First-principles data

1. rhombohedral Al1 In1 Sb2 [R3m], Hg_In, 1/7 substitution: GGA-PBEsol (remark: doubtful) substitution energy 0.61 eV
2. AgNO2 [Imm2], sheet, 3 layers: LDA electron affinity 5.98 eV
3. orthorhombic O4 Si1 Sn1 (1 0 0) surface [Pmn2_1], 4.4-Å-thick slab: PBE0@PBE computed smallest direct gap 2.082 eV
4. orthorhombic Ag1 O1 Se1 V1 [Pmm2], N_O, N doping level: 25%: r²SCAN+rVV10 density of states within about 0.4 eV of the Fermi level 0.331 states/eV per atom, spin polarisation near the Fermi level 93.11 %, net spin moment of the cell 7 μB, largest spin moment on one atom 1.918 μB